First-principles data

With r2SCAN, we obtain for Bi3TlNi [P63/mmc, hexagonal] a mean atomic volume of 27.6 Å³/atom.